First-principles data

Vac<sub>Mo</sub><sup>0</sup> in W<sub>2</sub>MoSe<sub>2</sub>Te<sub>4</sub> (No. 156) (36-atom cell, from the pure elements) was studied in rev-vdW-DF2 (remark: doubtful), where its formation enthalpy equals 2.78 eV.

Within DFT-r2SCAN, Vac<sub>Ni</sub><sup>0</sup> (site 4 of 4) in CoPd<sub>3</sub>Ni<sub>4</sub> (No. 6) (32-atom cell, from the pure elements) is found to have a formation enthalpy of 1.21 eV.

Al<sub>Zn</sub><sup>0</sup> in Ti<sub>2</sub>ZnAl (No. 123) (32-atom cell, from the pure elements) was studied in DFT-r2SCAN, where its formation enthalpy equals -0.40 eV.

A neutral Ni vacancy (site 4 of 4) in TiNi9Sb2 (P4/mmm) (48-atom cell, from the pure elements) was studied in DFT-r2SCAN, where its formation enthalpy equals 1.23 eV.

Within vdW-DF2, Vac<sub>Ag</sub><sup>0</sup> in BaAg<sub>2</sub>F<sub>8</sub> (No. 97) (33-atom cell, from the pure elements) (remark: doubtful: it includes the strain energy of another functional's geometry) is found to have a formation enthalpy of 6.21 eV.

Within DFT-r2SCAN, Vac<sub>Ti</sub><sup>0</sup> (site 2 of 2) in Ti<sub>2</sub>Fe<sub>2</sub>Rh<sub>2</sub>GaAl (No. 115) (32-atom cell, from the pure elements) (remark: doubtful) is found to have a formation enthalpy of 3.29 eV.

A neutral Hf-on-Mn antisite in MgMnHfSe4 (Imma) (28-atom cell, from the pure elements) was studied in DFT-PBEsol, where its formation enthalpy equals -1.82 eV.

Within r2SCAN+SOC, Vac<sub>Pd</sub><sup>0</sup> (next to 4 Mg and 8 Pd) in MgNbPd<sub>6</sub> (No. 123) (32-atom cell, from the pure elements) (remark: doubtful: it includes the strain energy of another functional's geometry) is found to have a formation enthalpy of 1.70 eV.

A neutral Pt vacancy in Pt2Pd8Sn (P-1) (33-atom cell, from the pure elements) was studied in DFT-HSE06 (remark: doubtful: it includes the strain energy of another functional's geometry), where its formation enthalpy equals 1.53 eV.

Si<sub>Sn</sub><sup>0</sup> (site 1 of 2) in SnSi<sub>6</sub> (No. 8) (42-atom cell, Sn-rich) was studied in DFT (LDA) (remark: doubtful: it includes the strain energy of another functional's geometry), where its formation enthalpy equals -0.60 eV.

Zr<sub>Hf</sub><sup>0</sup> in HfZr<sub>3</sub>Bi<sub>4</sub> (No. 59) (32-atom cell, from the pure elements) was studied in DFT-PBEsol, where its formation enthalpy equals -0.41 eV.

Pt<sub>Rh</sub><sup>0</sup> in RhPtGe (No. 216) (24-atom cell, from the pure elements) was studied in rev-vdW-DF2 (remark: doubtful: it includes the strain energy of another functional's geometry), where its formation enthalpy equals 0.08 eV.

Vac<sub>As</sub><sup>0</sup> in Cs<sub>4</sub>AsI (No. 166) (24-atom cell, from the pure elements) was studied in PET-MAD-S 1.6 (machine-learned potential), where its formation enthalpy equals 2.40 eV.

Within DFT (LDA), Vac<sub>Si</sub><sup>0</sup> (site 3 of 4) in SnSi<sub>4</sub>Ge<sub>5</sub> (No. 44) (30-atom cell, from the pure elements) (remark: doubtful: it includes the strain energy of another functional's geometry) is found to have a formation enthalpy of 3.00 eV.

Within DFT-PBEsol, Pb<sub>Sn</sub><sup>0</sup> in Mg<sub>2</sub>PbSnSe<sub>4</sub> (No. 25) (32-atom cell, from the pure elements) is found to have a formation enthalpy of -0.21 eV.

Sc<sub>Ga</sub><sup>0</sup> (site 2 of 3) in Sc<sub>6</sub>InGa<sub>5</sub> (No. 71) (24-atom cell, from the pure elements) was studied in WC (remark: doubtful: it includes the strain energy of another functional's geometry), where its formation enthalpy equals 0.73 eV.